DFT results

Within AM05, chalcopyrite CdSnAs2 (biaxial ε_∥ = -1.5%, (001) plane) is found to have a strain energy of 3.148 meV per atom and an average of the two in-plane principal stresses (tension taken as positive) of -1.045 GPa. Within GGA-PBEsol, Sn7S3SeTe3 [R3m, #160] is found to have a cell volume per atom of 27.0 Å³/atom. Within GGA-PBEsol, BeMn3Te4 [P-4m2, #115] (+2.25% [110] uniaxial strain, lateral dimensions fixed) is found to have a CBM effective mass of 5.12 m_0. Within GGA-PBEsol, LaCoH6 [R-3m] is found to have a heat of formation of -0.48 eV atom⁻¹.